HSE06-D3(BJ)//r²SCAN+rVV10 predicts that the reaction O-SiH2(NEt2)* + N2O → O-SiH(NEt2)(OH)* + N2 (oxidant's insertion; following O-H* + SiH2(NEt2)2 → O-SiH2(NEt2)* + HNEt2; the grafted Si is bonded to one O of the surface) on hydroxylated (101) surface of α-cristobalite SiO2, 4.9 OH nm⁻², all single silanols (1.63 nm² cell) (remark: not checked against measurements) has a ΔE_ads before reaction (negative if bound) of -0.23 eV, an overall reaction energy, from separated reactants to separated products of -4.10 eV, a reaction energy from separated reactants to separated products, best site found of -4.33 eV, an energy of reaction from isolated reactants to adsorbed products, before any product desorbs of -4.31 eV and an energy required to desorb the gaseous product of 0.20 eV.